r2SCAN+rVV10 run on triclinic C24H21F2NO3 (No. 1) finished: single-crystal elastic constant C11 = 16.9 GPa, single-crystal elastic constant C12 = 11.3 GPa, single-crystal elastic constant C13 = 12.3 GPa, single-crystal elastic constant C22 = 24.9 GPa, single-crystal elastic constant C23 = 9.7 GPa, single-crystal elastic constant C33 = 35.0 GPa
r2SCAN+U+rVV10 run on trigonal KNiRhBr6 (No. 149) finished: electric field gradient Vzz at K = -1.48 ×10²¹ V/m², K quadrupolar asymmetry parameter ηQ = 0.00, size of the K NMR quadrupolar coupling CQ = 2.16 MHz, highest nuclear quadrupole resonance frequency of potassium = 1.08 MHz, electric field gradient Vzz at Ni = 0.49 ×10²¹ V/m², Ni quadrupolar asymmetry parameter ηQ = 0.00
HSE06 hybrid DFT run on Ru2OF5 (P3121) finished: theoretical E_gap = 1.72 eV
r2SCAN meta-GGA run on tetragonal LaHfIr2Zn (No. 119) finished: unscreened intraband plasma energy = 3.64 eV, lowest bulk plasmon energy = 14.32 eV, opaque-surface solar absorptance α_sol = 44 %, visible light transmittance of a 10 nm film = 20 %, energy width ΔE of the hyperbolic window = 0.00 eV, average interband ε₂ between 800 and 2500 nm = 38
r2SCAN+rVV10 run on monoclinic RbAgLaBr5 (No. 15) finished: theoretical min. direct gap = 3.62 eV
r2SCAN+rVV10 run on Ag2HgSnTeSe3 (Cm) finished: PDOS(EF) of selenium 4p orbitals per eV per atom of Se = 0.006
r2SCAN+rVV10 run on La6CP2Se3 (C2/m) finished: electric field gradient Vzz at C = -0.27 ×10²¹ V/m², C quadrupolar asymmetry parameter ηQ = 0.93, electric field gradient Vzz at P = 0.48 ×10²¹ V/m², P quadrupolar asymmetry parameter ηQ = 0.11
r2SCAN meta-GGA run on hexagonal Cr2CAs (No. 194) finished: electric field gradient Vzz at As = -11.9 ×10²¹ V/m², As quadrupolar asymmetry parameter ηQ = 0.00, size of the As NMR quadrupolar coupling CQ = 89.7 MHz, highest nuclear quadrupole resonance frequency of arsenic = 44.8 MHz